Calculated properties

the reaction Ru(dmpd)2* + O* → Ru(CH3C(CH2)CC(CH2)CH3)(dmpd)* + OH* on Ru(10-11), dmpd: 2,4-dimethylpentadienyl; r2SCAN+rVV10//rev-vdW-DF2 (remark: the same calculation in rev-vdW-DF2 missed its lab check); activation energy Ea (reference: reactants adsorbed separately): 0.91 eV
the reaction TiF4* + SiH3* → TiF3* + SiH3F* on Si/Ti-terminated C54-TiSi2(131) (axes a < b < c); optB88-vdW//rev-vdW-DF2 (remark: the same calculation in rev-vdW-DF2 missed its lab check); activation energy Ea (reference: reactants adsorbed separately): 1.04 eV
Ir(cod)(a) + O(a) → Ir(cyclo[CCH2CH2CHCHCH2CH2CH])(a) + OH(a) on the Ir(100) facet, cod: 1,5-cyclooctadiene; r2SCAN+rVV10//rev-vdW-DF2 (remark: the same calculation in rev-vdW-DF2 missed its lab check); activation energy Ea (reference: reactants adsorbed separately): 0.74 eV
reaction W(C6H6)* + O* → W(cyclo[CCHCHCHCHCH])* + OH* on W(110); rev-vdW-DF2 (remark: this method missed its lab check; an adsorbate's ring lies on the surface, and has nearly left its metal; the barrier may be far too high, as the path may not begin at the reactant's lowest pose); activation energy Ea (reference: reactants adsorbed separately): 2.01 eV
surface step Si2H6* + Br* → SiH3SiH2* + HBr* on Si-terminated tetragonal MoSi2(112) with 6.5 Br per nm² already adsorbed, 1.24 nm² cell; RPBE//rev-vdW-DF2 (remark: the surface itself rearranges; the layer has a lower arrangement that the search missed; the barrier may be too high, as the path starts above the reactants' lowest state; the layer rearranges into a higher form than its reference, and a lower one may exist); activation energy Ea (reference: reactants adsorbed separately): 2.78 eV
reaction Cu(hfac)2* + H* → Cu(hfac)* + Hhfac* on Al/Cu-terminated θ-CuAl2(101), Hhfac: hexafluoroacetylacetone (enol), hfac: hexafluoroacetylacetonate; rev-vdW-DF2 (remark: this method missed its lab check; a bond is so stretched that an adsorbate may be little more than its pieces; the barrier may be far too high, as the path may not begin at the reactant's lowest pose; only an estimate, as no saddle converged); activation energy Ea (reference: reactants adsorbed separately): 1.36 eV
surface step Al(CH3)2* + ZrF4* → Al(CH3)2F* + ZrF3* at the Al-terminated (110) facet of D0_23-type ZrAl3; optB88-vdW//rev-vdW-DF2 (remark: the same calculation in rev-vdW-DF2 missed its lab check; the saddle has no imaginary mode on a rigid slab); activation energy Ea (reference: reactants adsorbed separately): 0.62 eV
reaction Rh(CH2CHCHCH2)(Cp)* + O* → Rh(cyclo[CCHCHCHCH])(CH2CHCHCH2)* + OH* on Rh(100); rev-vdW-DF2 (remark: this method missed its lab check; an adsorbate's ring lies on the surface, and has nearly left its metal; a lower path, on which other bonds change too, may exist); activation energy Ea (reference: reactants adsorbed separately): 1.66 eV
reaction HCOOH* + Br* → HCOO* + HBr* on the Mo(111) surface; rev-vdW-DF2 (remark: this method missed its lab check; the path's real top is probably higher; only an estimate, as no saddle converged); activation energy Ea (reference: reactants adsorbed separately): 1.51 eV
Langmuir–Hinshelwood step Ni(tmeda)Cl2* + Al(C2H5)2* → Ni(tmeda)Cl* + Al(C2H5)2Cl* on Al-terminated Ni2Al3(10-11), tmeda: tetramethylethylenediamine; optB88-vdW//rev-vdW-DF2 (remark: the same calculation in rev-vdW-DF2 missed its lab check); activation energy Ea (reference: reactants adsorbed separately): 0.64 eV
Pt(cod)* + O* ⟶ Pt* + cyclo[CH(O)CH2CH2CHCHCH2CH2CH]* over platinum(111), cod: 1,5-cyclooctadiene; RPBE//rev-vdW-DF2 (remark: the saddle is only one stage's, and another may be higher; DFT didn't follow the whole path); activation energy Ea (reference: reactants adsorbed separately): 3.33 eV
the reaction Al(CH3)* + H* → Al* + CH4* on Al-terminated NiAl(100); RPBE//rev-vdW-DF2; activation energy Ea (reference: reactants adsorbed separately): 1.97 eV